Neutral Vac_Pd (site 5 of 5) in Ag1 Pd14 Sc1 (P4/mmm) (32 atoms/cell) was studied in HSE03, where its density of states within about 0.4 eV of the Fermi level equals 0.855 states/eV per atom.
Neutral Vac_Si (next to 3 Ge and 1 Si) in Ge1 Si3 Sn4 (R3m) (32 atoms/cell) was studied in DFT (PBEsol) (remark: doubtful: the average over energy may be far from the value at the Fermi level itself, and can even change the other way), where its density of states within about 0.4 eV of the Fermi level equals 0.247 states/eV per atom.
Ba1 Ir1 O1 S1 (P21/m) was studied in LAK, where its density of states within about 0.4 eV of the Fermi level equals 0.355 states/eV per atom.
Within r²SCAN+D3(BJ)-ATM, I_S (site 6 of 7) in Nb2 S7 Se1 W2 (P1) (on 1 of 28 sublattice sites) is found to have a density of states within about 0.4 eV of the Fermi level of 0.419 states/eV per atom.
Within DFT (PBEsol), Mn substituting for Ru in Ti3Ru2Fe (P4/mmm) (25% Mn) (remark: doubtful: the average over energy may be far from the value at the Fermi level itself, and can even change the other way) is found to have a density of states within about 0.4 eV of the Fermi level of 0.481 states/eV per atom.
Within HISS, Al substituting for Ge in CaYPd5Ge2 (P4/mmm) (1 in 8) is found to have a density of states within about 0.4 eV of the Fermi level of 0.365 states/eV per atom.
Within DFT-LDA, Sn_Si (site 4 of 5) in C1 Ge2 Si5 (Cm) (on 1 of 30 sublattice sites) is found to have a density of states within about 0.4 eV of the Fermi level of 0.082 states/eV per atom.
Neutral B_i in N3 Ta2 V1 (P-6m2) (24 atoms/cell) was studied in r2SCAN meta-GGA, where its density of states within about 0.4 eV of the Fermi level equals 0.322 states/eV per atom.
Within HSEsol, C2 Ga2 Mo1 Ta3 (P3m1) is found to have a density of states within about 0.4 eV of the Fermi level of 0.308 states/eV per atom.
Within r2SCAN meta-GGA, a neutral Ir vacancy (next to 12 Ir) in RuIr3 (P4/mmm) (32-atom cell) is found to have a density of states within about 0.4 eV of the Fermi level of 0.897 states/eV per atom.
Within DFT (PBEsol), neutral Rh_Ga (5-fold site) in Ca2 Ga3 In1 Rh4 (P-4m2) (30 atoms/cell) is found to have a density of states within about 0.4 eV of the Fermi level of 0.527 states/eV per atom.
S_N in N1 O1 Zr6 (R-3) (on 1 of 4 sublattice sites) was studied in DFT-LDA, where its density of states within about 0.4 eV of the Fermi level equals 0.683 states/eV per atom.
C4 Hf1 Ta4 V1 (R-3m) was studied in OFR2, where its density of states within about 0.4 eV of the Fermi level equals 0.336 states/eV per atom.
Within r2SCAN meta-GGA, Ca2 Ge3 In1 Ir4 (C222) is found to have a density of states within about 0.4 eV of the Fermi level of 0.399 states/eV per atom.
Within r2SCAN meta-GGA, Ge_Si (next to 7 Hf, 1 Ni and 1 Si) in Hf3 Ni1 Si3 (C2/m) (on 1 of 18 sublattice sites) is found to have a density of states within about 0.4 eV of the Fermi level of 0.413 states/eV per atom.
N3 Ti2 Zr1 (P-62c) was studied in r2SCAN meta-GGA, where its density of states within about 0.4 eV of the Fermi level equals 0.387 states/eV per atom, its spin polarisation near the Fermi level equals -18.91 %, its largest spin moment on one atom equals 0.633 μB and its energy of mixing from TiN and ZrN in the P-62m structure equals 16.73 meV/atom.
Within r²SCAN+D3(BJ), Bi substituting for Se (next to 3 Pd) in a sheet of PdSnSe3 (1 in 12) (remark: doubtful: the average over energy may be far from the value at the Fermi level itself, and can even change the other way) is found to have a density of states within about 0.4 eV of the Fermi level of 0.312 states/eV per atom.
Within BEEF-vdW, Ta4W3 (I4/mmm) is found to have a density of states within about 0.4 eV of the Fermi level of 0.850 states/eV per atom.
Neutral Vac_Zn in Fe4 W1 Zn1 (F-43m) (24 atoms/cell) was studied in DFT (PBEsol), where its density of states within about 0.4 eV of the Fermi level equals 0.968 states/eV per atom, its spin polarisation near the Fermi level equals -11.21 %, its net spin moment of the cell equals 21.46 μB and its largest spin moment on one atom equals 1.626 μB.
Co1 Ni2 Pt1 (P4/mmm) was studied in DFT-LDA, where its density of states within about 0.4 eV of the Fermi level equals 1.442 states/eV per atom, its spin polarisation near the Fermi level equals -48.63 % and its largest spin moment on one atom equals 1.624 μB.
Bi_Ta in Hf1 N1 Ta1 (P4/nmm) (on 1 of 8 sublattice sites) was studied in r²SCAN+SOC, where its density of states within about 0.4 eV of the Fermi level equals 0.487 states/eV per atom.
Ni_Pt (11-fold site) in hexagonal Pt2Si (x_Ni = 8.33%) was studied in SG4, where its density of states within about 0.4 eV of the Fermi level equals 0.233 states/eV per atom.
MgAg3Zn3 (P63/m) was studied in DFT-LDA, where its density of states within about 0.4 eV of the Fermi level equals 0.261 states/eV per atom.
Mg1 Mo1 Rh2 (P4/mmm) was studied in DFT (PBEsol), where its density of states within about 0.4 eV of the Fermi level equals 0.657 states/eV per atom.
Within DFT-LDA, I_Te in Cu3 Se1 Te3 Ti1 (R3m) (on 1 of 12 sublattice sites) is found to have a density of states within about 0.4 eV of the Fermi level of 0.592 states/eV per atom.
Within DFT (PBEsol), Sr2ScPt4Zn3 (C222) (remark: doubtful: it relaxed to a cell whose proportions differ from the given one's by over 8%) is found to have a density of states within about 0.4 eV of the Fermi level of 0.434 states/eV per atom.
Within r2SCAN meta-GGA, Mg15 Mn1 (P-6m2) is found to have a density of states within about 0.4 eV of the Fermi level of 0.374 states/eV per atom, a spin polarisation near the Fermi level of -16.09 % and a largest spin moment on one atom of 4.110 μB.
1T-PtTe2 was studied in MS0, where its density of states within about 0.4 eV of the Fermi level equals 0.383 states/eV per atom.
hcp Al (P63/mmc) was studied in HSE06 hybrid DFT, where its density of states within about 0.4 eV of the Fermi level equals 0.377 states/eV per atom.
Hf substituting for Fe in L12 Ni3Fe (Pm-3m) (1 in 8) was studied in r²SCAN+rVV10, where its density of states within about 0.4 eV of the Fermi level equals 0.568 states/eV per atom, its spin polarisation near the Fermi level equals -54.32 %, its net spin moment of the cell equals 37.66 μB and its largest spin moment on one atom equals 3.284 μB.
Within r²SCAN+SOC, Al3 W1 (C2/m) is found to have a density of states within about 0.4 eV of the Fermi level of 0.164 states/eV per atom.
Nb4ZnC2P (P-6m2) was studied in r2SCAN meta-GGA, where its density of states within about 0.4 eV of the Fermi level equals 0.316 states/eV per atom.